tetragonal BaSiCl₄F₂ (space group I4/mmm) by DFT (r2SCAN) (remark: doubtful) -> harmonic mean of the directional hole effective masses 2.794 m₀
tetragonal intermetallic Ni₂AgGa (space group I4/mmm) by MS2 (remark: doubtful: it includes the strain energy of another functional's geometry) -> E_form -0.1 eV/atom
rhombohedral intermetallic SrNi₂Cd (space group R-3m) by TM (remark: doubtful) -> average vF 4.674 10⁵ m/s
tetragonal intermetallic Ca₃Ag₂Ga (space group P4/mmm) by DFT (r2SCAN) -> lowest q = 0 optical phonon frequency ν_opt (minus sign if imaginary) 64.54 1/cm
RuCoAl2 (space group Fm-3m) by optB88-vdW -> density of states within about 0.2 eV of the Fermi energy 0.532 states/eV per atom, average vF 4.846 10⁵ m/s
rhombohedral magnesium mercury zinc telluride (Mg₂HgZn₂Te₅) (space group R3m), at 0.5 gigapascals by r²SCAN+SOC -> atomic volume 32 Å³ per atom
Sn2SSeTe2 (space group P3m1), +1% biaxial strain in the (0001) plane by r²SCAN+D3(BJ) -> atomic volume 28 Å³ per atom
Cs2SeI4 (space group I4/mmm), on the lattice of Cs2TeI4 by DFT (r2SCAN) (remark: without LO-TO splitting) -> highest Γ-point phonon frequency 136 1/cm
monoclinic BaAg₂SiTe₂SSe (space group Cm) by DFT-PBEsol -> atomic volume 27 Å³ per atom
tetragonal ordered Ba₀.₇₅Ca₀.₂₅Te (space group P4/mmm) by LDA (VWN) -> harmonic mean of the directional hole effective masses 0.372 m₀
PdAuZn (space group I4mm), +0.75% biaxial strain in the (001) plane by r²SCAN+SOC -> density of states within about 0.2 eV of the Fermi energy 0.303 states/eV per atom, average vF 8.625 10⁵ m/s
monoclinic Ba₂Ag₅BiSe₅S (space group Cm) by DFT (r2SCAN) -> electron effective mass m* 0.54 m₀
orthorhombic scandium hafnium selenide (Sc₂HfSe₄) (space group Cmmm) by PET-OMat-S (machine-learned potential) -> K0 64 GPa
Sr2CrNbO6 (space group C2/m), +1% uniaxial strain along [010] by DFT-PBEsol (remark: not the ground state; without LO-TO splitting) -> highest Γ-point phonon frequency 799 1/cm
trigonal scandium aluminum fluoride (Sc₂AlF₉) (space group P-3m1) by DFT (r2SCAN) (remark: without LO-TO splitting) -> highest Γ-point phonon frequency 699 1/cm
rhombohedral ordered LaTe₀.₅S₀.₅ (space group R3m), lattice fixed to that of Y₂TeS by hybrid DFT (HSE06) -> density of states within about 0.2 eV of the Fermi energy 0.092 states/eV per atom